Simulation summary

fourfold vacancy in HfO2 at Δμ(O) = −2.1 eV by VASP (HSE06 single points, Freysoldt) (remark: Fermi level 2 eV below the conduction edge) -> E_form 4.45 eV